Calculated properties

tetragonal ordered Zr0.2Ti0.8N (I4/m), neutral vacant titanium site, 30-atom supercell / DFT-LDA / mean density of states in a window of roughly ±0.4 eV centred on EF: 0.330 states/eV per atom
tetragonal LiCaMg2 intermetallic (P4/mmm), neutral interstitial magnesium, 32-atom supercell / DFT (PBE) / mean density of states in a window of roughly ±0.4 eV centred on EF: 0.594 states/eV per atom
D022 TaAl3 (I4/mmm) / revPBE / mean density of states in a window of roughly ±0.4 eV centred on EF: 0.191 states/eV per atom
trigonal ordered W0.5Mo0.5N (P3m1), sulfur on the nitrogen site (site 3 of 4), site fraction 1/16 / revPBE / mean density of states in a window of roughly ±0.4 eV centred on EF: 0.422 states/eV per atom
rhombohedral HgIn intermetallic (R-3m), zinc on the indium site, Zn doping level: 12.5% / DFT (PBE) (remark: doubtful: differences from other cells or methods may come from unequal k-meshes, smearings or other settings) / mean density of states in a window of roughly ±0.4 eV centred on EF: 0.383 states/eV per atom
tetragonal Mg4P2Se (P4/mmm), neutral vacant phosphorus site, 28-atom supercell / PBE+D3(BJ) / mean density of states in a window of roughly ±0.4 eV centred on EF: 0.226 states/eV per atom
tetragonal tantalum vanadium carbide TaVC2 (P4/mmm), neutral vacant vanadium site, 32-atom supercell / r2SCAN meta-GGA / mean density of states in a window of roughly ±0.4 eV centred on EF: 0.421 states/eV per atom
monoclinic NbWSe3Te (Pm), arsenic on the tellurium site (next to 3 W), site fraction 1/4 / PBE+D3(BJ) / mean density of states in a window of roughly ±0.4 eV centred on EF: 0.535 states/eV per atom